r2SCAN gives a Si dangling bond (backed by two Si and one O) with B in place of the Si near the interface of SiO2 on Si0.75Ge0.25(001) strained to Si (0.8 Å into the Si0.75Ge0.25 from interface 2) (remark: one site in one model; shallow levels aren't counted) a stable charge state q for E$_F$ anywhere in the Si$_{0.75}$Ge$_{0.25}$ band gap of 0.00 e.